Compound; Symmetry; System; Functional; Remark; Result
ZrTi2GeO8; P2; +3% uniaxial strain along [010], other dimensions held; GLLB-SC; doubtful; reciprocal of the direction-averaged inverse hole effective mass 5.053 m₀
trigonal S6SnZn5; P3m1; -; PBE; -; reciprocal of the direction-averaged inverse hole effective mass 0.555 m₀
β-sodium disulfide; -; biaxially strained by -1.5% in the (11-20) plane; SCAN; -; reciprocal of the direction-averaged inverse hole effective mass 0.975 m₀
CdHgC2S6; R-3; -; PBE; doubtful: the gap is so narrow that the bands may be inverted; reciprocal of the direction-averaged inverse hole effective mass 0.960 m₀
cubic perovskite strontium zirconium oxide; -; -; LAK; doubtful; reciprocal of the direction-averaged inverse hole effective mass 1.928 m₀
ilmenite-type zinc metastannate; R-3; -; LDA; doubtful; reciprocal of the direction-averaged inverse hole effective mass 2.495 m₀
rock-salt magnesia; -; under 3 GPa pressure; PBE; -; reciprocal of the direction-averaged inverse hole effective mass 0.859 m₀
monoclinic ordered Mg0.25Cd0.75S; Pm; -; vdW-DF-C09; -; reciprocal of the direction-averaged inverse hole effective mass 0.445 m₀
rhombohedral ordered MgS0.6Se0.4; R3m; -; PBE; -; reciprocal of the direction-averaged inverse hole effective mass 0.745 m₀
rhombohedral ClLi4N; R-3m; -3% biaxial (0001) strain at constant perpendicular cell length; PBE; doubtful; reciprocal of the direction-averaged inverse hole effective mass 0.992 m₀
tetragonal CdO2Sn; P4mm; -; PBE+D3(BJ); -; reciprocal of the direction-averaged inverse hole effective mass 0.727 m₀
rhombohedral scandium aluminate; R3c; -; PBEsol; -; reciprocal of the direction-averaged inverse hole effective mass 1.063 m₀
tetragonal Hf2N4Si; I-42d; biaxially strained by +1.2% in the (001) plane; PBE; -; "reciprocal of the direction-averaged inverse hole effective mass 0.951 m₀; strain energy 3.845 meV per atom; mean in-plane stress σ∥ (positive = tensile) 4.243 GPa"
beta-PbO; Pbcm; +2.25% shear strain between [001] and [100]; PBE+D3(BJ); -; "reciprocal of the direction-averaged inverse hole effective mass 2.084 m₀; strain energy 0.241 meV per atom; τ_shear 0.173 GPa"
monoclinic SSeW; Cm; biaxially strained by -1.6% in the (100) plane; LDA; -; reciprocal of the direction-averaged inverse hole effective mass 0.828 m₀
monoclinic KNaO3Ti; C2/c; [010] axis strained by +3%, remaining dimensions unchanged; PBE; doubtful; reciprocal of the direction-averaged inverse hole effective mass 2.696 m₀
rhombohedral Ca2O8P2Sr; R-3m; -; PBEsol; doubtful; reciprocal of the direction-averaged inverse hole effective mass 1.840 m₀
ordered MoSe0.5S1.5; -; freestanding sheet, -1.6% uniaxial strain along the shortest lattice vector; PBE; -; reciprocal of the direction-averaged inverse hole effective mass 0.600 m₀
ordered MoS0.5Se1.5; -; freestanding sheet, under an in-plane biaxial strain of +0.8%; LDA; -; "reciprocal of the direction-averaged inverse hole effective mass 0.662 m₀; strain energy 1.847 meV per atom; avg. in-plane σ2D (tension > 0) 1.199 N/m"
talmessite (As2Ca2H4MgO10); -; -; LDA; -; reciprocal of the direction-averaged inverse hole effective mass 3.211 m₀
monoclinic titanium orthosilicate; P2; +4.5% shear deformation between [100] and [001]; PBEsol; doubtful; reciprocal of the direction-averaged inverse hole effective mass 2.553 m₀
Y2HfTiO7; Cm; -; r2SCAN; doubtful; reciprocal of the direction-averaged inverse hole effective mass 3.592 m₀
CsPbI2Br perovskite; P4/mmm; -; r2SCAN; -; reciprocal of the direction-averaged inverse hole effective mass 0.162 m₀
orthorhombic Ba3O9SnTi2; Cmmm; +3.38% shear deformation between [010] and [100]; PBE; doubtful; reciprocal of the direction-averaged inverse hole effective mass 1.259 m₀
AlBN2; P3m1; -; PBEsol; -; reciprocal of the direction-averaged inverse hole effective mass 0.829 m₀
tetragonal HfO9Sr3Ti2; P4/mmm; under 2.5 GPa pressure; vdW-DF; -; reciprocal of the direction-averaged inverse hole effective mass 1.287 m₀
orthorhombic Li3PS2Se2; Fmm2; -; PBE; -; "reciprocal of the direction-averaged inverse hole effective mass 1.442 m₀; Hill shear modulus 7.55 GPa; E_Hill 19.87 GPa"
LaH2F; P6/mmm; -; r2SCAN; doubtful; reciprocal of the direction-averaged inverse hole effective mass 0.368 m₀
rhombohedral HfO6Pb2Zr; R3m; -; PBE; doubtful; reciprocal of the direction-averaged inverse hole effective mass 0.970 m₀
BN; P-6m2; +4.5% biaxial strain in the (0001) plane, other dimensions held; GFN1-xTB (tight binding); doubtful; reciprocal of the direction-averaged inverse hole effective mass 2.017 m₀
trigonal ordered InSe0.625S0.375; P3m1; -; PBE+D3(BJ); -; reciprocal of the direction-averaged inverse hole effective mass 0.165 m₀
ordered SnSe0.25S1.75; -; freestanding sheet; PBE; -; reciprocal of the direction-averaged inverse hole effective mass 0.500 m₀